First-principles data

1. B5CN4 (space group I-4): PBEsol bulk elastic modulus 360 GPa
2. LaTaO4 (space group P21/c): r2SCAN signed distance to the hull of all other phases (positive above) -51 meV atom⁻¹
3. ordered Cs0.5K0.5I (space group P4/mmm): G₀W₀@r2SCAN (with r2SCAN's spin-orbit coupling added) theoretical G0W0+SOC direct band gap 5.93 eV, smallest vertical gap minus band gap by single-shot GW including spin-orbit effects 0.09 eV
4. chalcopyrite MgSnAs2, temperature: 600, bands: hse06, carriers: electrons, doping: 19: phonons at Γ and the response to a field (r2SCAN+rVV10) AMSET input static dielectric constant ε_0 12.0, effective energy of the polar optical phonons 31 meV